Computed values

DFT-r2SCAN gives B2 TiRu (Pm-3m) a total magnetic moment per atom of 0.00 μB/atom.

DFT-r2SCAN predicts that BaMg$_2$As$_2$O$_8$ (R$\bar{3}$, no. 148) has a total magnetic moment per atom of 0.00 μB/atom.

DFT-r2SCAN gives PbSbTe (P$\bar{3}$m1, no. 164) a total magnetic moment per atom of 0.00 μB/atom.

r2SCAN+rVV10 gives BaTa2S4 (P2221) a total magnetic moment per atom of 0.00 μB/atom.

r2SCAN+rVV10 gives CuPtBa$_2$P$_2$ (P$\bar{6}$m2, no. 187) a total magnetic moment per atom of 0.00 μB/atom.

DFT-PBEsol predicts that Bi$_5$La$_3$Li (P6$_3$/mcm, no. 193) has a total magnetic moment per atom of 0.00 μB/atom.

BEEF-vdW predicts that TiRe2Si (Fm-3m) has a total magnetic moment per atom of 0.00 μB/atom.

DFT-r2SCAN predicts that YSBr (Pmmn) has a total magnetic moment per atom of 0.00 μB/atom.